{"compound": "Cu2BeSnS4", "space_group": "I-42m", "method": "r2SCAN + SOC", "remark": "The undoped crystal's own electrons and holes change the coefficient by 10 μV/K or more up to 10¹⁹ per cm³ at 600 K and up to 10²⁰ at 900 K, and the second set's often at heavier doping and lower temperature too. Those values, of which some even have their sign reversed, hang on the gap, and on giving electrons and holes the same relaxation time. r2SCAN usually makes a gap too narrow. HSE06 gives these bands a gap of 1.16 eV", "undoped Seebeck coefficient at 300 K [uV/K]": -319, "undoped Seebeck coefficient at 600 K [uV/K]": -170, "undoped Seebeck coefficient at 900 K [uV/K]": -129}
{"compound": "TiAs2O7", "space_group": "C2/c", "method": "r²SCAN", "specific heat at constant volume at 298 K [J g⁻¹ K⁻¹]": 0.567}
{"compound": "Sr4GaTaO8", "space_group": "Cmmm", "system": "holes", "method": "r2SCAN + SOC", "thermoelectric power at 600 K and a carrier density of 1e+18 cm⁻³ [uV/K]": 738, "thermoelectric power at 600 K and a carrier density of 1e+19 cm⁻³ [uV/K]": 540, "thermoelectric power at 600 K and a carrier density of 1e+20 cm⁻³ [uV/K]": 343, "thermoelectric power at 600 K and a carrier density of 1e+21 cm⁻³ [uV/K]": 158}
{"compound": "YSc2N3", "space_group": "P-3m1", "method": "r²SCAN", "phonon cutoff frequency [cm^-1]": 635, "average phonon frequency ⟨ω⟩ [cm^-1]": 346, "ΘD from the first moment of the phonon DOS [K]": 663, "largest frequency gap in the phonon band structure [cm^-1]": 0, "zero-point vibrational energy [meV per atom]": 64.3, "specific heat at constant volume at 298 K [J g⁻¹ K⁻¹]": 0.532}